Computed values

When the neutral V_Ge defect (site 2 of 2) in C1 Ge1 Si2 in Pm, No. 6 (supercell of 32 atoms) is calculated with GGA-PBEsol, the DOS near E_F (about ±0.4 eV) is 0.202 states/eV per atom.

We ran revTPSS on the Al_Si defect (next to 3 Pb and 1 Si) in Pb1 Si3 in R3m, No. 160 (substitution level 1/21) and found that its DOS near E_F (about ±0.4 eV) is 0.173 states/eV per atom.

When B1 Co1 Ni1 in Ima2, No. 46 is calculated with GGA-PBEsol, the DOS near E_F (about ±0.4 eV) is 1.108 states/eV per atom, the spin polarization near the Fermi level is -16.18 % and the highest spin moment of any atom is 0.280 μB.

When Cd1 In1 Pt1 Zn1 in P4mm, No. 99 is calculated with GGA-PBE, the DOS near E_F (about ±0.4 eV) is 0.260 states/eV per atom.

When C5 Ti8 in R-3m, No. 166 is calculated with r²SCAN, the DOS near E_F (about ±0.4 eV) is 0.472 states/eV per atom.

We ran GGA-PBEsol on the neutral V_Si defect in C11b niobium disilicide (supercell of 27 atoms) and found that its DOS near E_F (about ±0.4 eV) is 0.424 states/eV per atom.

We ran GGA-PBE on the Ga_Au defect in Au2 Cu1 Pd3 Sn6 in P-3m1, No. 164 (16.7% Ga-doped) and found that its DOS near E_F (about ±0.4 eV) is 0.397 states/eV per atom.

When the Au_Mg defect in Cu1 Mg3 O4 in Pm-3m, No. 221 (substitution level 1/12) is calculated with r²SCAN, the DOS near E_F (about ±0.4 eV) is 0.299 states/eV per atom.

We ran GGA-PBE on a neutral H interstitial in Pb2TiNbO6 in P4/mmm (30-atom cell) and found that its DOS near E_F (about ±0.4 eV) is 0.193 states/eV per atom.

When the neutral Nb_Ti defect in C3 Nb1 Ta1 Ti1 in P3m1, No. 156 (supercell of 24 atoms) is calculated with GGA-PBE, the DOS near E_F (about ±0.4 eV) is 0.343 states/eV per atom.

We ran GGA-PBEsol on Ir2 Nb1 O8 V1 in Pmmm, No. 47 and found that its DOS near E_F (about ±0.4 eV) is 0.431 states/eV per atom, its spin polarization near the Fermi level is 27.17 % and its highest spin moment of any atom is 0.650 μB.

We ran LDA on ordered Ta0.25Nb0.75N in P-6m2, No. 187 and found that its DOS near E_F (about ±0.4 eV) is 0.201 states/eV per atom.

When the Fe_Co defect in Co1 Ni1 Si6 Ti1 in P3m1, No. 156 (substitution level 1/4) is calculated with r²SCAN, the DOS near E_F (about ±0.4 eV) is 0.274 states/eV per atom.

We ran LAK on the Na_Mg defect (next to 12 Mg) in Mg7 V1 in Fm-3m, No. 225 (14.3% Na-doped) (remark: not the ground state) and found that its DOS near E_F (about ±0.4 eV) is 0.453 states/eV per atom, its spin polarization near the Fermi level is -5.32 %, its total magnetization of the cell is 2.993 μB and its highest spin moment of any atom is 2.728 μB.

We ran r²SCAN on the Cd_Pd defect (site 1 of 3) in α-MgPd3 in I4/mmm, No. 139 (8.33% Cd-doped) (remark: doubtful) and found that its DOS near E_F (about ±0.4 eV) is 0.488 states/eV per atom.

When the Mg_Ti defect (site 3 of 3) in Al1 C2 Ga1 Ti6 in P4/mmm, No. 123 (16.7% Mg-doped) is calculated with r2SCAN+rVV10, the DOS near E_F (about ±0.4 eV) is 0.642 states/eV per atom.

When the B_C defect (site 2 of 4) in ordered Ta1.5Nb0.5C in P2/m, No. 10 (6.25% B-doped) is calculated with r²SCAN, the DOS near E_F (about ±0.4 eV) is 0.280 states/eV per atom.

We ran r²SCAN on the neutral Sc_Li defect in Co1 Li1 Sc2 in Fm-3m, No. 225 (supercell of 32 atoms) and found that its DOS near E_F (about ±0.4 eV) is 0.640 states/eV per atom.

When Nb1 Si4 W1 in C2/m, No. 12 is calculated with GGA-PBEsol, the DOS near E_F (about ±0.4 eV) is 0.267 states/eV per atom.

We ran r²SCAN on Co3 Fe2 Ni3 in Pmmm, No. 47 and found that its DOS near E_F (about ±0.4 eV) is 0.680 states/eV per atom, its spin polarization near the Fermi level is -62.85 % and its highest spin moment of any atom is 3.010 μB.

When LiFe6Ge4 in R-3m is calculated with GGA-PBE, the DOS near E_F (about ±0.4 eV) is 0.674 states/eV per atom, the spin polarization near the Fermi level is -31.06 % and the highest spin moment of any atom is 1.983 μB.

We ran LDA on Cs1 F4 V1 in P-62m, No. 189 and found that its DOS near E_F (about ±0.4 eV) is 0.475 states/eV per atom, its spin polarization near the Fermi level is 99.92 % and its highest spin moment of any atom is 1.444 μB.

When NbMo3S8 in Pmm2 is calculated with GGA-PBE, the DOS near E_F (about ±0.4 eV) is 0.234 states/eV per atom.

When the Zn_Si defect (next to 5 Si, 2 Ta and 3 W) in Ge1 Si3 Ta1 W1 in Amm2, No. 38 (substitution level 1/18) is calculated with rev-vdW-DF2, the DOS near E_F (about ±0.4 eV) is 0.283 states/eV per atom.